Calculated properties

Crystal & Symmetry & Case & Theory & Remark & Result & measured \\
\hline
CsPF$_4$ & C2, No. 5 & - & PET-MAD-S 1.6 (machine-learned potential) & without LO-TO splitting & highest phonon wavenumber at q = 0 (without LO–TO splitting) 764 cm-1 & - \\
Zr$_2$PdMn$_3$Al$_2$ & P3m1, No. 156 & spins ferromagnetic & HSE06 hybrid DFT & - & volume per atom 18.0 Å3/atom & - \\
Al$_2$BN$_2$Sb & P3m1, No. 156 & - & r2SCAN meta-GGA & - & ΔE$_f$ -0.56 eV/atom & - \\
Ba2Ru4As3P & Amm2 & - & SevenNet-l3i5 (machine-learned potential) & without LO-TO splitting & highest phonon wavenumber at q = 0 (without LO–TO splitting) 339 cm-1 & - \\
LaRhH$_6$ & R$\bar{3}$m, No. 166 & - & MACE-MPA-0 (machine-learned potential) & without LO-TO splitting & highest phonon wavenumber at q = 0 (without LO–TO splitting) 1885 cm-1 & - \\
GaBNP & C2/m, No. 12 & - & RPA@r2SCAN & - & ΔE$_f$ -0.33 eV/atom & - \\
C8O4Se2 & Pca21 & on the lattice of C8O4S2 & r2SCAN+D3(BJ) & - & CBM effective mass 2.58 m0 & - \\
Ba$_2$IrPtSe$_6$ & Fm$\bar{3}$m, No. 225 & - & HSEsol & doubtful & DOS near E$_F$ (about ±0.2 eV) 0.759 states/eV per atom & - \\
MoO$_3$ (molybdic oxide) & Cmcm, No. 63 & - & rVV10 & - & ΔE$_f$ -2.07 eV/atom & MoO3 (orthorhombic MoO3 type, Pnma): formation enthalpy -1.955 eV/atom (298 K) \\
Ba$_3$Tb$_2$O$_5$Cl$_2$ & I4/mmm, No. 139 & - & DFT (PBEsol) & - & ΔE$_f$ -3.05 eV/atom & - \\
ZrSe$_3$ (zirconium triselenide) & P2$_1$/m, No. 11 & +2.25% shear strain between [010] and [100] & rev-vdW-DF2 & doubtful: the gap is so narrow that the bands may be crossed or inverted & computed electronic band gap 0.03 eV & unstrained ZrSe3 (ZrSe3 type, P21/m): optical gap 1.2 eV (optical absorption) \\
Cu$_{10}$AlSn & P$\bar{6}$2m, No. 189 & - & MACE-MPA-0 (machine-learned potential) & - & modulus of rigidity (Hill average) 42.14 GPa; Young's modulus (Voigt–Reuss–Hill average) 113.7 GPa; elastic stiffness c11 184.0 GPa; elastic stiffness c12 115.1 GPa; elastic stiffness c13 79.15 GPa; elastic stiffness c33 214.1 GPa & - \\
Tl$_2$LiCrH$_6$ & P$\bar{3}$m1, No. 164 & - & DFT (PBEsol) & - & total magnetic moment per atom 0.30 μB/atom & - \\
hexagonal Ni$_3$In & - & at 12 GPa & BEEF-vdW & - & DOS near E$_F$ (about ±0.2 eV) 1.078 states/eV per atom; DOS spin polarization near E$_F$ -38.81 %; largest on-site spin moment 0.157 Bohr magnetons & - \\
TiAl$_3$Cu$_{12}$ & Fmm2, No. 42 & - & r2SCAN meta-GGA & - & lattice parameter a 8.432 Å; lattice parameter b 10.22 Å; unit cell dimension c 9.054 Å; crystal density 7.589 g/cm^3; mean distance to the closest neighbouring atom 2.528 Å; shortest Cu–neighbor distance in the first coordination shell 2.506 Å & - \\
Ti$_2$CuAl$_2$ & R3m, No. 160 & +2% uniaxial strain along [0001], other dimensions held & r2SCAN meta-GGA & - & DOS near E$_F$ (about ±0.2 eV) 0.718 states/eV per atom; strain energy per atom 4.950 meV per atom; uniaxial tensile stress (negative in compression) 4.902 GPa & - \\